Calculated properties

1. non-crystalline In–Ga–Zn oxide with [In]:[Ga]:[Zn] = 1:3:6, O atom (neighbours Ga at 1.80 Å (which has 4 O), Ga at 1.85 Å (4 O), Zn at 2.06 Å (4 O); 3.22 Å from the defect) at an O vacancy (charge +2; the missing O was bonded to 2 Ga and 1 Zn; nearest metals Ga at 1.8 Å, Zn at 2.0 Å, Ga at 2.7 Å, Zn at 3.0 Å and Zn at 3.5 Å), spectral broadening 1 eV, measured ZnO peak used as the energy calibration standard: LAK with a full core hole on r2SCAN geometries (remark: such values missed their lab check; a learned potential made the glass; includes a lasting rearrangement of the glass) onset of the O K-edge absorption (where the cross-section reaches 0.25 Mb) 532.37 eV, centroid of the O K-edge absorption (over 528 to 548 eV) 538.49 eV, peak energy of the O K-edge absorption (the only peak) 536.3 eV
2. In-Zn-O in the amorphous phase (In:Zn at. ratio 1:3), mean spectrum of 8 random O atoms, sample 1, generated by quenching, no defect introduced, smeared by 1 eV, energy axis anchored to the peak position measured for ZnO: r2SCAN with a full core hole (remark: such values missed their lab check; a learned potential made the glass) onset of the O K-edge absorption (where the cross-section reaches 0.25 Mb) 531.78 eV, centroid of the O K-edge absorption (over 528 to 548 eV) 538.49 eV, peak energy of the O K-edge absorption (the only peak) 533.9 eV